{"formula": "SrBe3O4", "sg": "P-62c", "case": "(10-11) surface", "xc": "r²SCAN", "surface energy [J/m²]": 1.32}
{"formula": "LiCsTeO₄", "sg": "No. 82", "xc": "r²SCAN", "energy of formation [eV per atom]": -1.56}
{"formula": "GaHf₂N", "sg": "No. 194", "case": "isolated Ru impurity", "xc": "r²SCAN", "heat of solution of Ru [eV]": 0.16, "heat of solution of Ru at saturation [eV]": 1.26, "change of volume by one atom of Ru [Å³]": -0.5}
{"formula": "Ag2CdSiSeS3", "sg": "P1", "xc": "TASK", "computed excess of the least direct gap over the band gap in TASK [eV]": 0.23}